When CoLa4Pt (space group #15) is calculated with r2SCAN meta-GGA, the optical dielectric constant (real part, 633 nm) is 2.4 and the imaginary part of the dielectric function at 633 nm is 16. When CsSe2 (space group #15) is calculated with r2SCAN+rVV10, the optical dielectric constant (real part, 633 nm) is 3.6 and the imaginary part of the dielectric function at 633 nm is 5.1. When PdRh5Zr6 (space group #71) is calculated with r2SCAN meta-GGA, the optical dielectric constant (real part, 633 nm) is -4.8 and the imaginary part of the dielectric function at 633 nm is 8.7. We ran r2SCAN meta-GGA on IrNV2 (space group #166) and found that its optical dielectric constant (real part, 633 nm) is -9.7 and its imaginary part of the dielectric function at 633 nm is 31. We ran r2SCAN meta-GGA on Ag4MgSr2Zn3 (space group #115) and found that its optical dielectric constant (real part, 633 nm) is -17 and its imaginary part of the dielectric function at 633 nm is 9.3. When C15 Fe2Np (space group #227) is calculated with r2SCAN meta-GGA, the optical dielectric constant (real part, 633 nm) is 0.30 and the imaginary part of the dielectric function at 633 nm is 30. When Pd3In2Sb (space group Cmcm) is calculated with r2SCAN meta-GGA, the optical dielectric constant (real part, 633 nm) is -8.6 and the imaginary part of the dielectric function at 633 nm is 12. When Ag6CaMg (space group #25) is calculated with r2SCAN meta-GGA, the optical dielectric constant (real part, 633 nm) is -18 and the imaginary part of the dielectric function at 633 nm is 6.3. When Ge2Pt3Sn2 (space group #12) is calculated with r2SCAN meta-GGA, the optical dielectric constant (real part, 633 nm) is -3.5 and the imaginary part of the dielectric function at 633 nm is 18. We ran r2SCAN meta-GGA on GaSn5 (space group #65) and found that its optical dielectric constant (real part, 633 nm) is -41 and its imaginary part of the dielectric function at 633 nm is 32. We ran r2SCAN meta-GGA on AlHfY (space group #129) and found that its optical dielectric constant (real part, 633 nm) is -6.7 and its imaginary part of the dielectric function at 633 nm is 15. We ran r2SCAN meta-GGA on AgBa2Pt2 (space group #71) and found that its optical dielectric constant (real part, 633 nm) is 4.2 and its imaginary part of the dielectric function at 633 nm is 14. We ran r2SCAN meta-GGA on GaNiYb (space group #62) and found that its optical dielectric constant (real part, 633 nm) is -4.1 and its imaginary part of the dielectric function at 633 nm is 17. When CaCuSi3Sr (space group #69) is calculated with r2SCAN meta-GGA, the optical dielectric constant (real part, 633 nm) is 10 and the imaginary part of the dielectric function at 633 nm is 13. When CoPTi2 (space group #11) is calculated with r2SCAN meta-GGA, the optical dielectric constant (real part, 633 nm) is 3.9 and the imaginary part of the dielectric function at 633 nm is 21. We ran r2SCAN meta-GGA on Ag3Ca2Sn (space group #69) and found that its optical dielectric constant (real part, 633 nm) is -6.6 and its imaginary part of the dielectric function at 633 nm is 12. We ran r2SCAN meta-GGA on Sr2Pt4GeAs3 (space group P-4m2) and found that its optical dielectric constant (real part, 633 nm) is -4.4 and its imaginary part of the dielectric function at 633 nm is 13. We ran r2SCAN meta-GGA on AgBPt (space group #166) and found that its optical dielectric constant (real part, 633 nm) is 1.0 and its imaginary part of the dielectric function at 633 nm is 24. When Al15Cu2Ga3La5 (space group #107) is calculated with r2SCAN meta-GGA, the optical dielectric constant (real part, 633 nm) is -5.7 and the imaginary part of the dielectric function at 633 nm is 26. When AuRh5Sc6 (space group #65) is calculated with r2SCAN meta-GGA, the optical dielectric constant (real part, 633 nm) is -5.0 and the imaginary part of the dielectric function at 633 nm is 9.3. We ran r2SCAN meta-GGA on As5Ca2Pd3 (space group #72) and found that its optical dielectric constant (real part, 633 nm) is -2.3 and its imaginary part of the dielectric function at 633 nm is 15. When AgRh4Te8 (space group #216) is calculated with r2SCAN+rVV10, the optical dielectric constant (real part, 633 nm) is 6.3 and the imaginary part of the dielectric function at 633 nm is 15. We ran r2SCAN meta-GGA on Pt3Tm5 (space group #193) and found that its optical dielectric constant (real part, 633 nm) is -4.2 and its imaginary part of the dielectric function at 633 nm is 19. When Hf3In3Zr2 (space group #47) is calculated with r2SCAN meta-GGA, the optical dielectric constant (real part, 633 nm) is -0.78 and the imaginary part of the dielectric function at 633 nm is 19. We ran r2SCAN meta-GGA on Sc5AuGa2 (space group I4/mcm) and found that its optical dielectric constant (real part, 633 nm) is -5.0 and its imaginary part of the dielectric function at 633 nm is 12. We ran r2SCAN meta-GGA on Ca2RuZn3 (space group #166) and found that its optical dielectric constant (real part, 633 nm) is -2.5 and its imaginary part of the dielectric function at 633 nm is 21. We ran r2SCAN meta-GGA on Cu2La2P3 (space group #12) and found that its optical dielectric constant (real part, 633 nm) is 11 and its imaginary part of the dielectric function at 633 nm is 13. When Y4Ga2O (space group I4/mmm) is calculated with r2SCAN meta-GGA, the optical dielectric constant (real part, 633 nm) is 0.19 and the imaginary part of the dielectric function at 633 nm is 15. We ran r2SCAN+rVV10 on Bi2CsIn2 (space group #139) and found that its optical dielectric constant (real part, 633 nm) is 7.5 and its imaginary part of the dielectric function at 633 nm is 17. We ran r2SCAN meta-GGA on Ni9Si2Ti (space group #123) and found that its optical dielectric constant (real part, 633 nm) is -11 and its imaginary part of the dielectric function at 633 nm is 31. When Au3La4Pt (space group #25) is calculated with r2SCAN meta-GGA, the optical dielectric constant (real part, 633 nm) is -7.5 and the imaginary part of the dielectric function at 633 nm is 12. We ran r2SCAN meta-GGA on CaIrRhSi2 (space group #119) and found that its optical dielectric constant (real part, 633 nm) is 2.1 and its imaginary part of the dielectric function at 633 nm is 16.